DFT results

r²SCAN+rVV10 gives PtTeCl2 (P-1) a valence-band density-of-states effective mass of 3.2 mₑ, an effective DOS Nv (T = 300 K) of 1.4e+20 cm⁻³ and an energy offset between the first and second valence bands of 0.08 eV.

r²SCAN+rVV10 gives InSbI4 (C2/m) a valence-band density-of-states effective mass of 1.4 mₑ, an effective DOS Nv (T = 300 K) of 4.3e+19 cm⁻³ and an energy offset between the first and second valence bands of 0.79 eV.

r²SCAN+rVV10 predicts that KC6HO4Cl2·2H2O (P2_1/c) has a valence-band density-of-states effective mass of 8.2 mₑ, an effective DOS Nv (T = 300 K) of 5.9e+20 cm⁻³ and an energy offset between the first and second valence bands of 0.00 eV.

r²SCAN+rVV10 predicts that C20H16Cd2N10O16 (P-1) has a valence-band density-of-states effective mass of 13 mₑ, an effective DOS Nv (T = 300 K) of 1.1e+21 cm⁻³ and an energy offset between the first and second valence bands of 0.09 eV.